Calculations on a missing O atom near the interface of SiO2 on a relaxed Si0.5Ge0.5(001) substrate (at a depth of 3.1 Å in amorphous SiO2 from interface 1, 2-fold coordinated by Si) with HISS (remark: one site in one model; one charge is only metastable; not converged with the cell's size; the same calculation in HSE06 missed its lab check) yield a thermodynamic charge-state transition energy (+2/+1) from the valence band top of Si0.5Ge0.5 of -0.52 eV and a thermodynamic charge-state transition energy (+2/0) from the valence band top of Si0.5Ge0.5 of -1.52 eV.